r²SCAN+rVV10 predicts that a sheet of AsSe2 (C2/m) (2 layers) has an electron affinity χ of 4.3 eV.
BEEF-vdW predicts that the neutral F vacancy (V$_{\mathrm{F}}$) (site 1 of 6) in a sheet of ZnBi$_{2}$F$_{12}$ (30-atom supercell, elemental reference states) (remark: doubtful: it includes the strain energy of another functional's geometry) has a ΔE$_{f}$ of 1.6 eV.
r2SCAN meta-GGA predicts that a Zn substitutional on Ga (Zn$_{\mathrm{Ga}}$) in LaPt$_{4}$CuGa$_{2}$ (#166) (1/8 substitution) has a substitution energy of 0.5 eV.
HSE06+D3(BJ) predicts that TaTiVSnS$_{8}$ (#10) has a magnetization M of 0.2 μB/atom.
SOGGA gives the NaCd$_{4}$As$_{3}$(11$\bar{2}$0) surface (#166) (6.7-Å-thick slab) (remark: doubtful: it includes the strain energy of another functional's geometry) an E$_{surf}$ of 0.6 J m⁻².
r²SCAN+rVV10 predicts that the neutral Ni vacancy (V$_{\mathrm{Ni}}$) in Pd$_{3}$NiS$_{4}$ (#84) (32-site supercell) (remark: doubtful) has a net spin magnetization integrated over the cell of 0.370 μB and a highest spin moment of any atom of 0.043 μB.
DFT-LDA predicts that the MgHg$_{2}$Se$_{3}$(1 0 0) surface (#44) (4.3-Å-thick slab) (remark: doubtful: it includes the strain energy of another functional's geometry) has an E$_{surf}$ of 0.3 J m⁻².
r2SCAN meta-GGA gives the HfMoN(1 0 0) surface (#129) (9.5-Å-thick slab) an average nearest-neighbor distance of 2.163 Å, a separation of the film's two opposite outermost atomic planes of 7.783 Å and a separation of the closest pair of atoms of 2.049 Å.
rVV10 gives InGaSe$_{2}$ (#51) an E$_{f}$ of -0.5 eV/atom.
r2SCAN meta-GGA predicts that the neutral N vacancy (V$_{\mathrm{N}}$) (4-fold site) in Li$_{4}$Sr$_{3}$Ge$_{2}$N$_{6}$ (#12) (45-site supercell) has a net spin magnetization integrated over the cell of 1 μB.
HSE06 hybrid DFT gives the Zn$_{6}$S$_{5}$Te(1 0 0) surface (#5) (5.8-Å-thick slab) an electron affinity χ of 3.2 eV.
MS0 gives the (001) surface of RbHgBr3 (C2/m) (10.2 Å film) an electron affinity χ of 3.6 eV.
HSE06 hybrid DFT gives the TaMoN(1 0 1) surface (#129) (11.4-Å-thick slab) (remark: doubtful: it includes the strain energy of another functional's geometry) an E$_{surf}$ of 3.6 J m⁻².
DFT (PBEsol) gives a neutral Na vacancy (site 1 of 2) in Na2SrPbCl6 (R3) (40-atom cell, from the pure elements) a ΔE$_{f}$ of 4.5 eV.
HSE06 hybrid DFT predicts that the Cu$_{2}$GeS$_{2}$Se(0 1 0) surface (#44) (16.8-Å-thick slab) has a calculated E$_{g}$ (direct) of 0.795 eV.
r2SCAN meta-GGA gives the Sc$_{4}$GeTe$_{4}$(1 1 0) surface (#12) (7.6-Å-thick slab) an E$_{surf}$ of 1.0 J m⁻².
DFT (PBEsol) gives Cu4 La1 Sc1 (P6/mmm, No. 191) an average volume per atom of 17 A^3/atom.
r2SCAN meta-GGA predicts that In$_{5}$GaN$_{2}$As$_{4}$ (#8) has an average distance from In to the nearest atom of 2.310 Å.
r2SCAN meta-GGA predicts that the neutral H interstitial (H$_{\mathrm{i}}$) in ScZr$_{4}$ (#12) (30-atom host supercell, Sc-rich regime) has a ΔE$_{f}$ of -0.8 eV.
PET-OMAD-S (machine-learned potential) predicts that RhAuSn2 (P-3m1) has an elastic modulus C$_{44}$ of 49.70 GPa, a ν$_{VRH}$ of 0.356, a polycrystalline longitudinal sound velocity of 3.800 km s⁻¹, a transverse elastic wave velocity in the polycrystal of 1.798 km s⁻¹ and a θ$_{D}$^el of 220.8 K.
DFT (PBEsol) gives a Hg substitutional on In (Hg$_{\mathrm{In}}$) (site 2 of 4) in In$_{4}$Ga$_{2}$AsSb$_{5}$ (#156) (1/12 substitution) a substitution energy of 0.6 eV.
mTASK predicts that NiCu$_{5}$Al$_{4}$ (#156) has a DOS within ~0.4 eV of E$_{F}$ of 0.421 states/eV per atom.
r²SCAN+SOC predicts that the LaPtAs(1 1 0) surface (#109) (8.9-Å-thick slab) (remark: doubtful: it includes the strain energy of another functional's geometry) has an E$_{surf}$ of 1.0 J m⁻².
MS1 predicts that Cd substituting for In (site 1 of 3) in In3Ga3As2Sb4 (P3m1) (1 in 9) (remark: doubtful) has a net spin magnetization integrated over the cell of 0.333 μB and a highest spin moment of any atom of 0.036 μB.